According to r2SCAN+U, FePaAsO5 (C2/c) has a magnitude of the Fe spin magnetic moment with spin-orbit coupling of 3.27 Bohr magnetons. According to r2SCAN+rVV10, Tl2BaNbCl8 (P2/m) has a magnitude of the Nb spin magnetic moment with spin-orbit coupling of 0.62 Bohr magnetons. At the r²SCAN level, monoclinic CrIr<sub>6</sub>V<sub>3</sub> (P2<sub>1</sub>/m) shows a magnitude of the Cr spin magnetic moment with spin-orbit coupling of 2.34 Bohr magnetons. According to r²SCAN, Ba4ZnSn (C2/c) has a magnitude of the Zn spin magnetic moment with spin-orbit coupling of 0.36 Bohr magnetons and a net spin magnetic moment including spin–orbit interaction of 0.87 μB per formula unit. At the r²SCAN level, V2RhPt9 (P4/mmm) shows a magnitude of the V spin magnetic moment with spin-orbit coupling of 1.51 Bohr magnetons, a magnitude of the Rh spin magnetic moment with spin-orbit coupling of 0.45 Bohr magnetons, a magnitude of the Pt spin magnetic moment with spin-orbit coupling of 0.15 Bohr magnetons and a net spin magnetic moment including spin–orbit interaction of 1.48 μB per formula unit. According to r²SCAN, monoclinic CoNi<sub>2</sub>Pt (Cm) has a magnitude of the Co spin magnetic moment with spin-orbit coupling of 2.06 Bohr magnetons, a magnitude of the Ni spin magnetic moment with spin-orbit coupling of 0.82 Bohr magnetons, a magnitude of the Pt spin magnetic moment with spin-orbit coupling of 0.34 Bohr magnetons and a net spin magnetic moment including spin–orbit interaction of 3.73 μB per formula unit. According to r²SCAN, K2SrNpF8 (Pmmm) has a magnitude of the Np spin magnetic moment with spin-orbit coupling of 2.49 Bohr magnetons and a net spin magnetic moment including spin–orbit interaction of 2.89 μB per formula unit. At the r²SCAN level, cubic Ba<sub>2</sub>BiMgO<sub>6</sub> (Fm-3m) shows a magnitude of the O spin magnetic moment with spin-orbit coupling of 0.17 Bohr magnetons and a net spin magnetic moment including spin–orbit interaction of 1.00 μB per formula unit. According to r²SCAN, tetragonal AuTi<sub>2</sub>Zr (P4<sub>2</sub>/mmc) has a magnitude of the Ti spin magnetic moment with spin-orbit coupling of 0.46 Bohr magnetons. According to r2SCAN+U+rVV10, CsTl2FeCl5 (I4/mcm) has a magnitude of the Fe spin magnetic moment with spin-orbit coupling of 3.48 Bohr magnetons. According to r2SCAN+U, monoclinic Br<sub>3</sub>HPu<sub>2</sub> (C2/m) has a magnitude of the Pu spin magnetic moment with spin-orbit coupling of 4.81 Bohr magnetons and a net spin magnetic moment including spin–orbit interaction of 11.70 μB per formula unit. At the r²SCAN level, tetragonal MgNiPt<sub>6</sub> (P4/mmm) shows a magnitude of the Ni spin magnetic moment with spin-orbit coupling of 0.98 Bohr magnetons. According to r2SCAN+U, trigonal Ac<sub>3</sub>CoO<sub>9</sub>Zn<sub>2</sub> (P-3m1) has a magnitude of the Co spin magnetic moment with spin-orbit coupling of 1.13 Bohr magnetons. According to r²SCAN, tetragonal Cr<sub>3</sub>Ir<sub>12</sub>Mn (P4/mmm) has a magnitude of the Cr spin magnetic moment with spin-orbit coupling of 2.23 Bohr magnetons, a magnitude of the Mn spin magnetic moment with spin-orbit coupling of 3.43 Bohr magnetons, a magnitude of the Ir spin magnetic moment with spin-orbit coupling of 0.29 Bohr magnetons and a net spin magnetic moment including spin–orbit interaction of 6.53 μB per formula unit. At the r2SCAN+rVV10 level, Na2U2HfTe6 (C2/m) shows a magnitude of the U spin magnetic moment with spin-orbit coupling of 2.55 Bohr magnetons, a magnitude of the Hf spin magnetic moment with spin-orbit coupling of 0.17 Bohr magnetons and a net spin magnetic moment including spin–orbit interaction of 5.78 μB per formula unit. According to r²SCAN, monoclinic Ac<sub>5</sub>O<sub>12</sub>Os<sub>2</sub> (C2/m) has a magnitude of the Os spin magnetic moment with spin-orbit coupling of 0.65 Bohr magnetons. According to r2SCAN+U, monoclinic MnO<sub>6</sub>Sb<sub>2</sub>Se (C2/c) has a magnitude of the Mn spin magnetic moment with spin-orbit coupling of 4.11 Bohr magnetons. According to r²SCAN, orthorhombic Ge<sub>2</sub>IrNi<sub>5</sub> (Pbam) has a magnitude of the Ni spin magnetic moment with spin-orbit coupling of 0.26 Bohr magnetons and a net spin magnetic moment including spin–orbit interaction of 1.18 μB per formula unit. At the r2SCAN+rVV10 level, monoclinic O<sub>3</sub>Rb<sub>4</sub>Tl (Cc) shows a magnitude of the O spin magnetic moment with spin-orbit coupling of 0.18 Bohr magnetons. At the r²SCAN level, Ti2FeCoSb2 (R3m) shows a magnitude of the Fe spin magnetic moment with spin-orbit coupling of 1.85 Bohr magnetons and a net spin magnetic moment including spin–orbit interaction of 0.99 μB per formula unit. According to r2SCAN+rVV10, triclinic Ag<sub>2</sub>Br<sub>8</sub>NpPb (P-1) has a magnitude of the Np spin magnetic moment with spin-orbit coupling of 2.83 Bohr magnetons and a net spin magnetic moment including spin–orbit interaction of 2.88 μB per formula unit. At the r²SCAN level, monoclinic Ba<sub>2</sub>CaIr<sub>3</sub>O<sub>12</sub> (C2/m) shows a magnitude of the Ir spin magnetic moment with spin-orbit coupling of 0.52 Bohr magnetons and a net spin magnetic moment including spin–orbit interaction of 4.70 μB per formula unit. According to r²SCAN, rhombohedral CeCm<sub>4</sub>N<sub>5</sub> (R-3m) has a magnitude of the Ce spin magnetic moment with spin-orbit coupling of 0.40 Bohr magnetons, an abs(m<sub>s</sub>) on Cm (SOC) of 6.31 Bohr magnetons and a net spin magnetic moment including spin–orbit interaction of 26.67 μB per formula unit. According to r2SCAN+rVV10, monoclinic Pu<sub>2</sub>SnTe<sub>6</sub>Tl<sub>3</sub> (C2/m) has a magnitude of the Pu spin magnetic moment with spin-orbit coupling of 4.59 Bohr magnetons. According to r2SCAN+U+rVV10, monoclinic I<sub>12</sub>LiMn<sub>5</sub> (C2/m) has a magnitude of the Mn spin magnetic moment with spin-orbit coupling of 4.58 Bohr magnetons and a net spin magnetic moment including spin–orbit interaction of 24.08 μB per formula unit. At the r2SCAN+U level, orthorhombic Bi<sub>2</sub>MoO<sub>8</sub>Sb (Cmmm) shows a magnitude of the Mo spin magnetic moment with spin-orbit coupling of 0.50 Bohr magnetons. At the r²SCAN level, rhombohedral N<sub>6</sub>OOs<sub>2</sub>Sr<sub>6</sub> (R-3) shows a magnitude of the Os spin magnetic moment with spin-orbit coupling of 0.43 Bohr magnetons. According to r²SCAN, rhombohedral BiGd<sub>3</sub>O<sub>14</sub>Ru<sub>4</sub> (R-3m) has a magnitude of the Gd spin magnetic moment with spin-orbit coupling of 6.80 Bohr magnetons and a magnitude of the Ru spin magnetic moment with spin-orbit coupling of 1.12 Bohr magnetons. According to r²SCAN, rhombohedral Fe<sub>8</sub>HfTa<sub>3</sub> (R3m) has a magnitude of the Hf spin magnetic moment with spin-orbit coupling of 0.41 Bohr magnetons, a magnitude of the Fe spin magnetic moment with spin-orbit coupling of 2.38 Bohr magnetons and a net spin magnetic moment including spin–orbit interaction of 15.76 μB per formula unit. According to r²SCAN, orthorhombic SbV (Pnma) has a magnitude of the V spin magnetic moment with spin-orbit coupling of 2.07 Bohr magnetons. According to r2SCAN+U, cubic F<sub>6</sub>NiTl<sub>2</sub>V (Fm-3m) has a magnitude of the Ni spin magnetic moment with spin-orbit coupling of 1.77 Bohr magnetons, a magnitude of the V spin magnetic moment with spin-orbit coupling of 2.31 Bohr magnetons and a net spin magnetic moment including spin–orbit interaction of 5.00 μB per formula unit. At the r²SCAN level, PbPtCrO6 (P-31c) shows a magnitude of the Cr spin magnetic moment with spin-orbit coupling of 1.69 Bohr magnetons.